r2SCAN+rVV10 predicts that monoclinic Na₇BiSn₂O₁₀ (C2, no. 5) has a formation energy of -1.8 eV/atom.
r2SCAN meta-GGA gives monoclinic Sc₅Ti₁₀N₁₈ (C2/m, no. 12) a formation energy of -1.8 eV/atom.
r2SCAN meta-GGA predicts that Zn3Fe2GeS8 (Aem2) has a formation energy of -0.7 eV/atom.
r2SCAN meta-GGA predicts that monoclinic BaPrInTiO₆ (Pc, no. 7) has a formation energy of -3.1 eV/atom.
r2SCAN meta-GGA gives Ni2AlZr2N5 (Pc) a formation energy of -1.0 eV/atom.
HSE06 hybrid DFT predicts that rhombohedral BiPaO₄ (R3̄m, no. 166) has a formation energy of -2.7 eV/atom.
r2SCAN meta-GGA predicts that monoclinic GdNbSiN₄ (Cc, no. 9) has a formation energy of -1.4 eV/atom.
r2SCAN meta-GGA predicts that orthorhombic MnGa₂Si₃ (Cmmm, no. 65) has a formation energy of -0.1 eV/atom.
HSE06+D3 gives tetragonal ordered Tl₂Se₀.₈S₀.₂ (P4/n, no. 85) a formation energy of -0.3 eV/atom.
r2SCAN+rVV10 predicts that trigonal NiTi₂Te₅ (P3̄m1, no. 164) has a formation energy of -0.7 eV/atom.
r2SCAN+rVV10 predicts that hexagonal Mn₂Rh₂S₅ (P6₃/mmc, no. 194) has a formation energy of -0.7 eV/atom.
r2SCAN+U gives NiW2O6 (Pbcn) a formation energy of -1.9 eV/atom.
r2SCAN+rVV10 gives Sb2SiS5 (Cc) a formation energy of -0.4 eV/atom.
r2SCAN meta-GGA gives monoclinic MgAlGeN₃ (Cc, no. 9) a formation energy of -1.0 eV/atom.
r2SCAN meta-GGA gives rhombohedral Hf₂MnZn₃ (R3̄m, no. 166) a formation energy of -0.3 eV/atom.
r2SCAN+rVV10 gives Zr2Te5 (C2/m) a formation energy of -0.9 eV/atom.
r2SCAN meta-GGA gives trigonal CaZn₂O₃ (P3m1, no. 156) a formation energy of -2.1 eV/atom.
r2SCAN+rVV10 predicts that Cs8Ga7TcO16(OH)4 (P1) has a formation energy of -1.9 eV/atom.
r2SCAN+rVV10 gives Hf2TiO3 (P-62m) a formation energy of -2.8 eV/atom.
r2SCAN+rVV10 gives SnMoSe5 (P3) a formation energy of -0.4 eV/atom.
rev-vdW-DF2 predicts that orthorhombic BiTaCl₈ (Pnma, no. 62) has a formation energy of -1.3 eV/atom.
r2SCAN meta-GGA predicts that cubic BaLaTiNbO₆ (P4̄3m, no. 215) has a formation energy of -3.3 eV/atom.
r2SCAN+U+rVV10 predicts that trigonal AuCr₂SbO₄ (P3, no. 143) has a formation energy of -1.8 eV/atom.
r2SCAN meta-GGA gives monoclinic Pd₈AuAl₂ (C2/m, no. 12) a formation energy of -0.5 eV/atom.
r2SCAN+rVV10 predicts that hexagonal Nb₄P₃N (P6̄m2, no. 187) has a formation energy of -1.1 eV/atom.
r2SCAN meta-GGA predicts that cubic TaOs₃ (Pm3̄m, no. 221) has a formation energy of -0.1 eV/atom.
r2SCAN meta-GGA gives tetragonal CrAgAl₂ (P4/mmm, no. 123) a formation energy of -0.1 eV/atom.
r2SCAN meta-GGA gives tetragonal Mn₂AlGe (P4/mmm, no. 123) a formation energy of -0.2 eV/atom.
r2SCAN meta-GGA predicts that monoclinic Zn₂MoO₅ (P2₁/c, no. 14) has a formation energy of -1.8 eV/atom.
r2SCAN+rVV10 predicts that Rb2Li10Ca7B48F12 (P4/mmm) has a formation energy of -1.2 eV/atom.
r2SCAN meta-GGA gives orthorhombic Pd₃B (Pnma, no. 62) a formation energy of -0.3 eV/atom.
r2SCAN+rVV10 predicts that monoclinic WNi₃P₅ (Pm, no. 6) has a formation energy of -0.5 eV/atom.